Simulation summary

* SiC [P6_3mc], C interstitial at a threading edge dislocation, 4H polytype, b = 1/3⟨11-20⟩, line direction [0001], slip plane (1-100), lowest-energy core found, defect spacing 10.1 Å along the line: DFT (r2SCAN) defect-induced volume change upon relaxation in the bulk, charge 0 13.3 Å3
* zinc-blende GaAs [F-43m], substitutional hafnium on the gallium site, most stable geometry for each charge state: hybrid DFT (HSE06) lowest principal elastic dipole moment at charge 0 (positive sign: defect expands the lattice) 4.8 eV, median of the three elastic dipole tensor eigenvalues for the defect with charge 0 (positive when the crystal tends to expand) 4.8 eV, P_1 in the 0 charge state (elastic dipole principal values ordered P_1 ≥ P_2 ≥ P_3, positive for dilatation of the crystal) 7.3 eV
* NH2 adsorbed on GaN(10-10), with one F on each top Ga and one H on each top N, coverage 1.01 per nm², intact: r2SCAN+rVV10 smallest H-acceptor separation among surface-donated N-H···N hydrogen bonds 2.28 angstrom, largest change in d(N–H) from the free to the adsorbed molecule -0.002 angstrom
* reaction Rh(C2H4)2(acac)* → Rh(C2H4)(acac)* + C2H4* on Rh(111) precovered with 5.7 NH per nm², 1.57 nm² cell, acac: acetylacetonate: harmonic transition-state theory on rev-vdW-DF2 (remark: this method missed its lab check on clean surfaces' barriers; the barrier may be far too high, as the path may not begin at the reactant's lowest pose; any barrier to entering the layer is left out; DFT didn't follow the whole path; may be too fast, as any rise to the separated fragments isn't counted) log₁₀ of the reaction probability per gas-surface collision at 300 °C, without blocking by the layer -6.6
* the reaction AlH2(Cp)* → AlH(Cp)* + H* on Al-terminated Ni2Al3(10-11): optB88-vdW//rev-vdW-DF2 (remark: the same calculation in rev-vdW-DF2 missed its lab check; an adsorbate's ring lies on the surface, and has nearly left its metal) activation energy from the adsorbed reactant 0.53 eV
* diamond-cubic Ge [Fd-3m], C on Ge's site next to Ga on Ge's site, at the measured lattice, charge -1, C3v symmetry, local vibrational mode: the highest of 2, 2-fold degenerate: RPBE vibrational wavenumber in the harmonic approximation using a cell with 64 sites and a single k point 537 cm^-1
* gaseous Ni(EtCp), name: (ethylcyclopentadienyl)nickel: binary-encounter-Bethe (BEB) theory on Hartree-Fock orbitals with an ωB97M-V threshold (remark: not checked against measurements) total electron-impact ionization cross section at 8 eV 0.258 Å², total electron-impact ionization cross section at 10 eV 1.10 Å², total electron-impact ionization cross section at 12 eV 1.91 Å²
* Mo3Si [Pm-3n], substitutional bismuth on the silicon site, chemical potentials bounded by the elemental phases or spontaneous vacancy formation, competing compounds not considered: DFT (r2SCAN) (remark: not checked against measurements) defect formation energy of dissolved Bi, Mo-rich chemical potentials, bulk Bi reference 2.52 eV, defect formation energy of dissolved Bi, Si-rich chemical potentials, bulk Bi reference 3.84 eV
* bilayer of a-Al2O3 on top of a-InGaZn4O7, O atom (bonded to 2 Zn at 1.97 to 2.09 Å and 1 In at 2.18 Å; 3.8 Å from the defect's centre; 6.9 Å into the amorphous InGaZn4O7 from the interface) at N on O's site with added H (charge 0; 6.8 Å into the amorphous InGaZn4O7 from the interface) in a stack: hybrid DFT (HSE06) (remark: one small model of the interface; includes a wider rearrangement of the stack) ground-state IAO charge of O -1.23 e
* gas-phase dissociation SbCl2(OiPr) → SbCl2 + OiPr: PBE0-D3(BJ)//ωB97X-D3(BJ) (remark: not checked against measurements) bond dissociation energy (BDE) at 0 K 3.04 eV
* Ru [P6_3/mmc], ordered alloy formed by replacing 1 out of every 16 Ru atoms with Se, neutral Ru15Se cell of symmetry Pm, in tension along [0001], other stresses relaxed: DFT (r2SCAN) (remark: not checked against measurements; run without spin, though a magnetic state lies lower at the highest stress; the cell distorts with no load, and only one orientation of that was followed; earlier instabilities weren't tested; the pure host has one before its peak) tensile σ_ideal (first true-stress peak) 28.5 GPa, engineering tensile strain at peak stress 10 %, relative change in theoretical tensile strength σ_th vs. the pure host -37.4 %
* hydroxylated wurtzite ZnO(10-10) with 3.0 on-top OH, 3.0 μ-OH and 3.0 H2O per square nanometre, Cl atom (in BCl2; bonded to B; accepting an H bond from O; one of 2 alike) of the adsorbed product of the step O-H* + BCl3 → O-BCl2* + HCl, adsorbate coverage of 0.75 per nm²: r2SCAN ΔSCF on r2SCAN+rVV10 geometries (remark: its lab check passed, but had no case like this; the product may have lower forms) E_B(Cl 2p3/2) (adsorbate-free surface E_vac = 0, calibrated to one experimental line) 203.70 eV